First-principles data

r2SCAN meta-GGA gives an O atom (bonded to 2 Ga and 1 Zn; 2.70 Å from the defect) at an O vacancy holding one H (charge +1; as H on metal; the missing O was bonded to 1 In, 1 Ga and 2 Zn; nearest metals Ga at 1.9 Å, In at 2.2 Å, Zn at 2.3 Å, Zn at 2.5 Å and Zn at 3.6 Å) in amorphous InGaZnO4 (cooled at 270 K/ps) (remark: not checked against measurements; a learned potential made the glass; includes a lasting rearrangement of the glass; without the cell's charged background, about 0.2 eV higher per unit of positive charge; with the core hole its sign may differ) an O 1s binding energy shift without final-state effects, relative to the O average in the defect-free film of -0.48 eV and a change in the atom's initial-state O 1s binding energy on introducing the defect of 0.01 eV. RPBE + harmonic transition-state theory on rescaled rev-vdW-DF2 geometries and vibrations predicts that P penetration into Ir(111) (1.7 P atoms/nm², from its most stable site on the surface to that 2.15 to 4.3 Å deep) (remark: not checked against measurements; the saddle leads to a state with a displaced host atom) has a log10 of the rate coefficient in 1/s at 200 °C of -39.4, a log10 of the rate coefficient in 1/s at 300 °C of -30.3 and a log10 of the rate coefficient in 1/s at 400 °C of -23.9. PBE0-D3(BJ)/SMD//B3LYP-D4 gives Ti–O bond cleavage in Ti(OH)3-OTi(OH)3 (TiO2 cluster model) by HO2⁻ in aqueous solution with the anion's O–O bond left intact (plus 3 explicit H2O, etchant conc. 1 M, route beginning with attachment of the incoming group to the metal) (remark: this method missed its lab check; the change with temperature is unreliable; the metal has fewer neighbors than in many solids, so may react far more easily than its film; the metal may hold too few waters; ωB97M-V's barriers on metals are below measured ones; forms with a further bridge, which can be much lower, were left out) a base-10 logarithm of the per-bond Eyring rate in s⁻¹ at 80 °C and an etchant concentration of 1 mol L⁻¹ of 5.1. DD-r2SCAN gives In on Hf's site in monoclinic HfO2 [P21/c] (net spin 2 μB at charge +1 and 1 μB at charge 0) (remark: the same atoms are lower as another defect; the host also self-traps holes; such values missed their lab check) a vertical optical ionization energy, hole to the valence band, initial charge state +1 of 2.11 eV. transition-state theory with Eckart tunneling on PW6B95-D3(BJ)//ωB97X-D3(BJ) gives the gas-phase formation of SiCl3OCH3 and H2 from SiHCl3 and CH3OH by protonolysis (remark: the same calculation in ωB97M-V missed its lab check on rates) a log10 of the high-pressure-limit rate constant (cm³ molecule⁻¹ s⁻¹) at 100 °C of -30.1, a log10 of the high-pressure-limit rate constant (cm³ molecule⁻¹ s⁻¹) at 200 °C of -26.9, a log10 of the high-pressure-limit rate constant (cm³ molecule⁻¹ s⁻¹) at 300 °C of -24.7 and a log10 of the high-pressure-limit rate constant (cm³ molecule⁻¹ s⁻¹) at 400 °C of -23.1. r2SCAN+rVV10 predicts that HfO2 (polar orthorhombic Pca2₁) doped with In on 6.25% of the cation sublattice and charge-balanced by vacancies on 1.56% of O sites (film orientation (001), biaxial strain 0%, alloy model: one Hf30In2O63 SQS, domain state: single, tensor axes: 1 = long axis, 3 = P direction from the fluorite reference) (remark: not checked against measurements) has a C44 of 92 GPa, a C55 of 89 GPa and a C66 of 126 GPa. HSE06 hybrid DFT gives an O vacancy in a stack of amorphous Al2O3 sandwiched between Mo(110) electrodes, with an excess of 6.2 O per nm² (within the amorphous Al2O3 layer, d = 6.0 Å from the electrode's outermost plane, interface 1, 3 Al neighbours, 8.9×10¹³ cm^-2) (remark: one site in one model; unstable Bader basins) a number of electrons transferred from the defect to the electrode (Bader) of 0.95. r2SCAN on r2SCAN+rVV10 geometries predicts that Ge(111), with one Cl on each top Ge atom has an ion-clamped dielectric constant in the middle of a thin slab, in the out-of-plane direction of 13.6. r2SCAN+rVV10 predicts that Hf0.5Zr0.5O2 (polar orthorhombic Pca2₁) doped with La on 6.25% of the cation sublattice and charge-balanced by vacancies on 1.56% of O sites ((001) film, -3% biaxial strain, one Hf15Zr15La2O63 SQS) has an average dynamical charge of La, Born (transverse) of 4.35 e, an average dynamical charge of Hf, Born (transverse) of 5.24 e, an average dynamical charge of Zr, Born (transverse) of 5.30 e and an average dynamical charge of O, Born (transverse) of -2.65 e. non-spin-polarized r2SCAN+rVV10//rev-vdW-DF2 gives the step with initial state CH* and final state C* + H* on Ru (10-11) (remark: the same calculation in rev-vdW-DF2 missed its lab check; these minima needn't be the lowest) a forward Eb with the local minimum just ahead of the TS on the path as initial state of 0.880 eV and a reverse barrier height measured from the first local minimum past the saddle point of 0.681 eV. LC-ωPBE-D3(BJ)/SMD//B3LYP-D4 with no outer waters and a literature proton hydration energy predicts that [Sb(C2O4)(OH)(H2O)] = [Sb(C2O4)(OH)2]⁻ + H⁺ in aqueous solution (ligand, in any protonation state: oxalate) (remark: the same calculation in ωB97M-V/SMD missed its lab check; the method's mean absolute error on like measurements is 4.1 log units) has a pKa value at 25 °C of 3.3. r2SCAN+rVV10 gives Si(OEt)4 adsorbed on a free monolayer of h-BN (adsorbed without dissociation, 0.74/nm²) a surface distortion energy of 0.01 eV, a deformation energy of the adsorbate of 0.09 eV, an interaction energy of adsorbate and substrate frozen in their adsorbed geometries of -0.80 eV and a non-local van der Waals contribution to the adsorption energy of -0.52 eV. ωB97M-V//ωB97X-D3(BJ) gives the gas-phase dissociation PhPO3H2⁻ → C6H6O3P (SMILES [O]P(=O)(O)c1ccccc1) + H⁻ (parent molecule: phenylphosphonic acid) (remark: not checked against measurements; the ion is at best metastable) a 0 K dissociation energy of 4.02 eV. harmonic transition-state theory on r2SCAN+rVV10//rev-vdW-DF2 gives the reaction of adsorbed H2 with adsorbed F to give adsorbed HF and adsorbed H on Mo(110) pre-covered with 7.1 F atoms per nm² (lateral cell area: 1.12 nm²) (remark: the same calculation in rev-vdW-DF2 missed its lab check on clean surfaces' barriers; the layer rearranges into a higher form than its reference, and a lower one may exist; an adsorbed state may be short-lived) a log10 kb (s⁻¹ per site, unit coverages) at 300 °C of 9.9. r2SCAN+rVV10//rev-vdW-DF2 gives atomic H adlayer on Al-terminated Al3Ta(110) (lateral cell area: 1.4 nm²) (remark: not checked against measurements; at best metastable in rev-vdW-DF2; lies above a mixture of thinner and denser layers in rev-vdW-DF2) an adlayer formation energy per adsorbate at 21.5/nm², with gas-phase H2 as the reference state of -0.05 eV. DD-r2SCAN gives an Al-vacancy complex in Si (spin state with total moment 0 μB for defect charge +1 and 1 μB for defect charge 0) (remark: such values missed their lab check) a full width at half maximum of the emission band at 0 K for electron capture at charge +1 of 0.08 eV and a 0 K emission peak width (FWHM) for capture of a VBM hole by the 0 charge state of 0.04 eV.